| Formula | Symmetry | System | Method | Remark | Electron affinity [eV] | measured |
|---|---|---|---|---|---|---|
| CdZnTe2 (11-20) surface | R3m | film 4.4 angstroms in thickness | RPBE | - | 2.73 | - |
| ScN | - | (001) slab, around 11 angstroms thick, outermost scandium swapped out for indium | WC | - | 3.91 | - |
| WMoSe4 | Pmma | sheet, 2 layers | r²SCAN | - | 3.94 | - |
| Tl3As5O9 | P31m | two-dimensional crystal, 1-layer-thick film | rev-vdW-DF2 | doubtful | 5.64 | - |
| InScZnO4 | R3m | (11-20) surface, 8.5 Å film | GGA-PBEsol | - | 3.48 | - |
| AlB3N3P (010) surface | Cm | film 5.6 angstroms in thickness | HSE06@PBE | - | 3.19 | - |
| YNbN2S (11-20) surface | P-6m2 | film 7.3 angstroms in thickness | GGA-PBE | - | 4.81 | - |
| Au2O3 (010) surface | Fdd2 | film 6.4 angstroms in thickness | PBE+D4 | - | 6.35 | - |
| w-BN (10-10) surface | - | film 8.8 angstroms in thickness | vdW-DF2 | - | 2.70 | BN (cubic, F-43m): electron affinity -0.3 eV |
| SnSi5 (11-20) surface | P3m1 | film thickness: 6.0 Å, termination: H | r²SCAN | - | 3.28 | - |
| MgCdZn3Se5 (100) surface | Imm2 | film 4.1 angstroms in thickness | BLYP | - | 2.95 | - |
| Ga3AlAs2P2 | Cm | (010) surface, 7.9 Å film | HSE06@PBE | - | 3.83 | - |
| cotunnite-type BaI2 (001) surface | - | film 5.4 angstroms in thickness | GGA-PBE | - | 2.54 | - |
| monoclinic Ag2CO3 (001) surface | - | film 4.9 angstroms in thickness | GGA-PBEsol | - | 4.30 | - |
| M'-LuTaO4 (010) surface | P2/c | film 5.4 angstroms in thickness | GGA-PBEsol | - | 3.17 | - |
| Cs2PtCl3I3 | R3m | (11-20) surface, 16.1 Å film | GGA-PBE | - | 4.79 | - |